## cobalt disilicide [Fm-3m], W impurity, rich limits set by the pure elements or spontaneous vacancies, ignoring other compounds
optB86b-vdW on r²SCAN geometries results
remark: the same calculation in r2SCAN missed its lab check; this route is in doubt
equilibrium activation energy of diffusion by Co vacancies, from its most stable site (Co-rich): 6.64 eV
equilibrium activation energy of diffusion by Co vacancies, from its most stable site (Si-rich): 3.36 eV